Calculated properties

Li3MoO3F3 [R3] (ε_biax = -1% in the (0001) plane) was studied in r2SCAN+SOC, where its strain energy per atom equals 0.978 meV per atom and its avg. in-plane stress (+ = tension) equals -1.569 GPa.
Within DFT-r2SCAN, RaMgPH [P3m1] (ε_biax = -1% in the (0001) plane) is found to have a strain energy per atom of 1.643 meV per atom and an avg. in-plane stress (+ = tension) of -1.167 GPa.